At the r2SCAN+SOC level, La4Zn2Al (R-3m) shows a heat of formation of -0.2 eV per atom.
According to rVV10, MgZnPt6 (Fm-3m) (-2.4% equibiaxial strain in (111), other strain components zero) has a density of states N(E) averaged over approximately EF ± 0.2 eV of 0.897 states/eV per atom, a strain energy per atom of 27.05 meV atom⁻¹ and a mean biaxial stress (tension positive) of -12.41 GPa.
At the HSE level, HfZrO4 (Cmmm) shows a bulk modulus of 226 GPa.
According to TASK, C8H12S4 (P-1) (P = 0.5 GPa) (remark: doubtful) has a hole effective mass (harmonic mean over directions) of 2.433 mₑ.
At the r²SCAN level, ScAl3N4 (P-43m) shows a V/N of 11 Å^3/atom.
At the rigid-ion Morse (force field) level, BaAl2ZrO6 (R32) (P = 3 GPa) shows a V/N of 11 Å^3/atom.
According to GGA-PBEsol, Fe2PdB2 (P4/mbm) has a heat of formation of -0.2 eV per atom.
According to r²SCAN, ZnSn2HgSe4 (P2/m) (remark: doubtful: it includes the strain energy of another functional's geometry) has a heat of formation of -0.3 eV per atom.